Simulation summary

compound, symmetry, functional, N(E) within ~0.4 eV of EF [states/eV per atom]
Sr2TiPd3As4, P-4m2, TM, 0.474